Simulation summary

gas-phase reaction GeBr3 → GeBr2 + Br by CCSD(T)//PBE0-D3(BJ) -> bond-breaking enthalpy at 298 K 132.0 kJ mol⁻¹